First-principles data

formula & case & theory & remark & result \\
\hline
TiCl$_4$ adsorbed on H-terminated Ge(110), with one H on each top Ge atom & coverage 0.74 per nm², intact & RPBE-D3//r²SCAN+rVV10 & not checked against measurements & E$_{ads}$ (negative for stable adsorption) -0.40 eV \\
Hf(OMe)4 adsorbed on α-cristobalite SiO2(101) with 2.4 OSiMe3 and 2.4 OH per nm² & coverage 0.61 per nm², intact & rev-vdW-DF2//r²SCAN+rVV10 & not checked against measurements; one of several forms of this termination; counts from the monomer, though the vapour can be largely dimers & E$_{ads}$ (negative for stable adsorption) -0.77 eV \\
atomic O adsorbed on Ru(0001), with a quarter layer of O in hcp hollows (2×2) & coverage 0.99 per nm² & RPBE & not checked against measurements; a bond of the surface opens & E$_{ads}$ (negative for stable adsorption) -4.93 eV; ΔE$_{ads}$ relative to ½ O$_2$(g) -2.03 eV \\
AsH$_3$/monoclinic HfO$_2$($\bar{1}$11) adsorption system, bare surface & coverage 0.76 per nm², intact & rev-vdW-DF2//r²SCAN+rVV10 & not checked against measurements & E$_{ads}$ (negative for stable adsorption) -0.53 eV \\
MoOCl4 adsorbed on Mo(110) precovered with 5.3 Cl per nm² & 1.12 nm² cell & optB88-vdW//rev-vdW-DF2 & the same calculation in rev-vdW-DF2 missed its lab check on clean surfaces; the layer rearranges into a higher form than its reference, and a lower one may exist; it may split as it lands & adsorption energy (negative values indicate binding) -4.48 eV \\
SiCl$_4$ on the hydroxylated (111) surface of cubic bixbyite In$_2$O$_3$, 3.4 bridging OH nm⁻² & coverage 0.56 per nm², intact & ωB97M-V//r²SCAN+rVV10 & not checked against measurements; partly dissociated, with a bond stretched by over 18%; at best metastable, as a reacted form is lower in r2SCAN+rVV10; a bond of the surface opens & E$_{ads}$ (negative for stable adsorption) -1.55 eV \\
AlMe3 adsorbed on Si(111), with one CH3 on each top Si atom & coverage 0.87 per nm², intact & r²SCAN+rVV10 & not checked against measurements; counts from the monomer, though the vapour can be largely dimers & E$_{ads}$ (negative for stable adsorption) -0.46 eV \\
MoCl5 adsorbed on bare α-Al2O3(0001) & coverage 0.73 per nm², intact & r²SCAN+rVV10 & not checked against measurements; partly dissociated, with a bond stretched by over 18%; at best metastable, as a reacted form is lower in r2SCAN+rVV10; a bond of the surface opens & E$_{ads}$ (negative for stable adsorption) -3.12 eV \\
HBr on clean β-Ga$_2$O$_3$(010) & coverage 0.73 per nm², intact & ωB97M-V//r²SCAN+rVV10 & not checked against measurements; the surface is metastable, as it has a lower form; at best metastable, as a reacted form is lower in r2SCAN+rVV10 & E$_{ads}$ (negative for stable adsorption) -0.70 eV \\
Zr(NMe2)4 adsorbed on bare Ni(111) & coverage 1.20 per nm², intact & vdW-DF2 & the same calculation in r2SCAN+rVV10 missed its lab check & E$_{ads}$ (negative for stable adsorption) -1.39 eV \\
MoF$_6$ on the bare TiN(100) surface & coverage 0.86 per nm², intact & r²SCAN+rVV10 & this method missed its lab check & E$_{ads}$ (negative for stable adsorption) -4.94 eV \\
NH$_3$(ads) on Si$_{0.5}$Ge$_{0.5}$(100)-(2×1)-H, with two H per dimer, one on each atom & coverage 0.82 per nm², intact & r²SCAN+rVV10 & not checked against measurements; one random arrangement of the alloy & E$_{ads}$ (negative for stable adsorption) -0.27 eV \\
SiH2(NMe2)2 adsorbed on bare NiAl(110) & coverage 1.08 per nm², intact & r²SCAN+rVV10 & this method missed its lab check & E$_{ads}$ (negative for stable adsorption) -2.17 eV \\
SiH$_4$ adsorbed on fluorinated wurtzite ZnO(0001), with 5.6 bridging F per nm² & coverage 0.92 per nm², intact & RPBE-D3//r²SCAN+rVV10 & not checked against measurements; the slab has an unscreened polarization field; a bond of the surface opens & E$_{ads}$ (negative for stable adsorption) -0.26 eV \\
SiH$_4$ on clean β-Si$_3$N$_4$(0001) & coverage 0.67 per nm², intact & ωB97M-V//r²SCAN+rVV10 & not checked against measurements; the surface is metastable, as it has a lower form; at best metastable, as a reacted form is lower in r2SCAN+rVV10 & E$_{ads}$ (negative for stable adsorption) -0.97 eV \\
TaCl$_5$* on Si-terminated TaSi$_2$(10$\bar{1}$2) & - & optB88-vdW//rev-vdW-DF2 & the same calculation in rev-vdW-DF2 missed its lab check & adsorption energy (negative values indicate binding) -1.66 eV; energy of formation from Ta(s), HCl(g) and H$_2$(g) -5.97 eV \\